crystal; symmetry; system; theory; remark; result
tetragonal Mo2TiC3 (molybdenum titanium carbide); I4/mmm, tetragonal; -; DFT (PBEsol); -; "electronic density of states near the Fermi level (within about 0.2 eV) 0.449 states/eV per atom; Voigt–Reuss–Hill shear modulus 197.4 GPa; Young's modulus (Voigt–Reuss–Hill average) 492.7 GPa; stiffness matrix element C11 595.9 GPa; stiffness matrix element C12 249.6 GPa; stiffness matrix element C13 127.5 GPa"
tetragonal intermetallic Ta4WRu3; P4/mmm, tetragonal; -; AM05; -; electronic density of states near the Fermi level (within about 0.2 eV) 0.899 states/eV per atom
hexagonal TiHfCAs; P63mc, hexagonal; on the lattice of TiNbCAs; DFT (PBEsol); -; electronic density of states near the Fermi level (within about 0.2 eV) 0.605 states/eV per atom
rhombohedral ordered Sn0.5Ge0.2Si0.3; R3m, rhombohedral; at 3 GPa; rev-vdW-DF2; -; electronic density of states near the Fermi level (within about 0.2 eV) 0.178 states/eV per atom
hexagonal RhAs (rhodium arsenide); P63/mmc, hexagonal; -; DFT (PBEsol); -; "electronic density of states near the Fermi level (within about 0.2 eV) 0.582 states/eV per atom; ⟨vF⟩ 5.921 10⁵ m/s"
trigonal intermetallic MgScHf; P3m1, trigonal; -; HSE12; -; "electronic density of states near the Fermi level (within about 0.2 eV) 0.477 states/eV per atom; ⟨vF⟩ 2.966 10⁵ m/s; Voigt–Reuss–Hill shear modulus 45.55 GPa; Young's modulus (Voigt–Reuss–Hill average) 110.2 GPa; stiffness matrix element C11 141.6 GPa; stiffness matrix element C12 40.18 GPa"
Y2Sc2Ge2N; I4/mmm; -; BEEF-vdW; -; electronic density of states near the Fermi level (within about 0.2 eV) 0.846 states/eV per atom
Mg7In; Fm-3m; -; hybrid DFT (HSE06); doubtful: differences from other cells or methods may come from unequal k-meshes, smearings or other settings; electronic density of states near the Fermi level (within about 0.2 eV) 0.381 states/eV per atom
Sc2Co3Ga; R-3m; at 5 GPa; DFT (PBEsol); -; electronic density of states near the Fermi level (within about 0.2 eV) 1.168 states/eV per atom
tetragonal intermetallic Zr3NbZn2; P4/mmm, tetragonal; -; AM05; -; electronic density of states near the Fermi level (within about 0.2 eV) 0.881 states/eV per atom
orthorhombic CoVO3 (cobalt vanadium oxide); Cmcm, orthorhombic; -; DFT (PBEsol); doubtful; "electronic density of states near the Fermi level (within about 0.2 eV) 0.580 states/eV per atom; spin polarization P close to the Fermi level -100 %; highest spin magnetic moment among all atomic sites 2.259 Bohr magnetons"
trigonal ordered Cs0.5Rb1.5KAs; P3m1, trigonal; +2% uniaxial strain along [0001]; DFT (PBEsol); -; "electronic density of states near the Fermi level (within about 0.2 eV) 0.524 states/eV per atom; ΔE vs. the undeformed cell 1.032 meV per atom; uniaxial stress (tension positive) 0.392 GPa"